Computed values

aluminum germanide Al5Ge in No. 65
functional: PET-MAD-S 1.6 (machine-learned potential)
wavenumber of the lowest-lying optical phonon at the Brillouin zone centre (negative if imaginary): 65.25 cm^-1

Cs2MoCl5 in P4/mmm
functional: DFT (PBEsol)
remark: not the ground state
wavenumber of the lowest-lying optical phonon at the Brillouin zone centre (negative if imaginary): -67.11 cm^-1

W-Pd-Ag compound WPd2Ag in No. 123, under biaxial strain of -0.75% in the (001) plane
functional: hybrid DFT (HSE06)
wavenumber of the lowest-lying optical phonon at the Brillouin zone centre (negative if imaginary): 87.71 cm^-1

Hf2TiRu3Fe3Sn3 in No. 44, using the Hf2TiRu3Fe3Ge3 cell parameters
functional: DFT (r2SCAN)
wavenumber of the lowest-lying optical phonon at the Brillouin zone centre (negative if imaginary): 131.4 cm^-1

cesium rubidium magnesium bromide CsRb2MgBr5 in No. 71
functional: DFT (r2SCAN)
wavenumber of the lowest-lying optical phonon at the Brillouin zone centre (negative if imaginary): 39.29 cm^-1
mean high-frequency relative permittivity: 2.655
zero-frequency electronic refractive index (directional average): 1.629

Be2Zn3Se4Te in No. 160
functional: PET-MAD-S 1.6 (machine-learned potential)
wavenumber of the lowest-lying optical phonon at the Brillouin zone centre (negative if imaginary): 42.03 cm^-1
directionally averaged lattice thermal conductivity κL at room temperature: 17.01 W/mK
phonon thermal conductivity perpendicular to the c-axis at room temperature: 19.34 W/mK
mean κ_lat of the monoisotopic crystal at room temperature: 18.16 W/mK

ordered Ti0.5Zr0.5Se1.5Te0.5 in No. 156
functional: rVV10
wavenumber of the lowest-lying optical phonon at the Brillouin zone centre (negative if imaginary): 26.62 cm^-1

potassium lithium tin telluride K2Li2SnTe4 in No. 42, under biaxial strain of +3.6% in the (001) plane
functional: DFT (r2SCAN)
wavenumber of the lowest-lying optical phonon at the Brillouin zone centre (negative if imaginary): 44.46 cm^-1
mean high-frequency relative permittivity: 5.481
zero-frequency electronic refractive index (directional average): 2.341

Ti4AlC2S in No. 187
functional: MACE-MPA-0 (machine-learned potential)
wavenumber of the lowest-lying optical phonon at the Brillouin zone centre (negative if imaginary): 111.6 cm^-1

calcium zinc selenide Ca4ZnSe5 in No. 166
functional: MACE-MPA-0 (machine-learned potential)
wavenumber of the lowest-lying optical phonon at the Brillouin zone centre (negative if imaginary): -29.07 cm^-1

potassium bisulfide in No. 11
functional: HSE12
wavenumber of the lowest-lying optical phonon at the Brillouin zone centre (negative if imaginary): 55.60 cm^-1

fluorite calcium difluoride, under uniaxial strain of +1% in the [110] direction
functional: r2SCAN+D4
wavenumber of the lowest-lying optical phonon at the Brillouin zone centre (negative if imaginary): 255.8 cm^-1
mean high-frequency relative permittivity: 2.193
zero-frequency electronic refractive index (directional average): 1.481
lab value: unstrained CaF2 (Fm-3m): electronic permittivity 2.04, refractive index 1.41 (3-5 um infrared band)

Ga5PAs4 in I-4m2, +1.6% biaxial strain in the (001) plane
functional: GFN1-xTB (tight binding)
wavenumber of the lowest-lying optical phonon at the Brillouin zone centre (negative if imaginary): 52.52 cm^-1

indium copper gallium oxide In2CuGa3O6 in No. 12, under biaxial strain of -3% in the (001) plane
functional: DFT (PBEsol)
wavenumber of the lowest-lying optical phonon at the Brillouin zone centre (negative if imaginary): 50.72 cm^-1

B4NAs2Bi in No. 82
functional: DFT (PBEsol)
wavenumber of the lowest-lying optical phonon at the Brillouin zone centre (negative if imaginary): 154.4 cm^-1

Ag-Ni-Zn compound AgNiZn2 in No. 123, using the RhNiZn2 cell parameters
functional: DFT (r2SCAN)
wavenumber of the lowest-lying optical phonon at the Brillouin zone centre (negative if imaginary): 60.98 cm^-1

WMo2C3 in Cm
functional: PET-MAD-S 1.6 (machine-learned potential)
wavenumber of the lowest-lying optical phonon at the Brillouin zone centre (negative if imaginary): 183.0 cm^-1

Ti-Fe-Ga compound TiFe2Ga in No. 225
functional: MACE-MPA-0 (machine-learned potential)
wavenumber of the lowest-lying optical phonon at the Brillouin zone centre (negative if imaginary): 222.5 cm^-1

Sr-La-Hg compound SrLa2Hg3 in No. 123
functional: hybrid DFT (HSE06)
wavenumber of the lowest-lying optical phonon at the Brillouin zone centre (negative if imaginary): 40.29 cm^-1

GaAl3N3P in No. 38
functional: hybrid DFT (HSE06)
wavenumber of the lowest-lying optical phonon at the Brillouin zone centre (negative if imaginary): 115.1 cm^-1

ordered Mg0.2Hg0.8S0.2Te0.8 in No. 119, (001) biaxial strain, ε∥ = +1.5%, ε⊥ = 0
functional: DFT (r2SCAN)
wavenumber of the lowest-lying optical phonon at the Brillouin zone centre (negative if imaginary): 12.64 cm^-1

MnP-type palladium monosilicide in No. 62, under biaxial strain of -1.2% in the (100) plane
functional: DFT (PBEsol)
wavenumber of the lowest-lying optical phonon at the Brillouin zone centre (negative if imaginary): 95.98 cm^-1

francium scandium fluoride Fr3ScF6 in No. 87, using the Fr3LuF6 cell parameters
functional: DFT (r2SCAN)
wavenumber of the lowest-lying optical phonon at the Brillouin zone centre (negative if imaginary): 12.41 cm^-1
mean high-frequency relative permittivity: 2.299
zero-frequency electronic refractive index (directional average): 1.516
birefringence (ne − no): 0.007

InGa2PBi2 in No. 119
functional: PET-OMat-S (machine-learned potential)
wavenumber of the lowest-lying optical phonon at the Brillouin zone centre (negative if imaginary): 23.89 cm^-1